orthorhombic La2Pd6Si (No. 71) by r2SCAN meta-GGA → unscreened plasma energy of free electrons 2.63 eV, least unscreened plasma energy over polarisations 2.37 eV, lowest plasmon 11.34 eV, sunlight absorbed by an opaque piece 47 %, daylight through a 10 nm film 30 %, width of hyperbolic range 0.00 eV
triclinic C8H4F4N2O (No. 2) by r2SCAN+rVV10 → theoretical least direct gap 3.94 eV
Ti4MoC4N (R-3m) by r2SCAN meta-GGA → absorption of a small sphere in water (400 to 700 nm) 11 μm²/μm³, absorption of a small sphere in water (700 to 1350 nm) 9.4 μm²/μm³
K2ZnPo2 (Ibam) by r2SCAN+rVV10 → hole mass (along b) 1.3 m_e, hole mass (along a) 1.4 m_e, hole mass (along c) 2.7 m_e
monoclinic Sn5Po6 (No. 12) by r2SCAN+rVV10 → energy of formation -0.11 eV per atom
ScHfZr4Si4 (P4/m) by r2SCAN meta-GGA → magnetisation 0.074 T, spin polarisation at Fermi level 12 %
trigonal HfNbGeC (No. 164) by r2SCAN meta-GGA → energy of formation -0.74 eV per atom
C16H6CoN10 (P21/c) by HSE06 hybrid DFT → theoretical least direct gap 3.50 eV